crystal; space group; case; method; EA [eV]
CaRhF6; R-3; (0001) surface, ending in Ca over 3 F, from the bulk band edges; HSE06; 7.22
gallium rhodium oxide GaRhO3; R-3; (01-12)-oriented surface, terminated by 2 O, with Ga beneath, from the bulk band edges; r2SCAN; 3.69
barium chromium niobium oxide Ba2CrNbO6; P6_3/mmc; (10-12)-oriented surface, terminated by half a plane of O, with Nb beneath, from the bulk band edges; r2SCAN+U; 3.08
monoclinic Y2WO6; -; (100)-oriented surface, terminated by half a plane of YO2, with O beneath, from the bulk band edges; HSE06; 2.84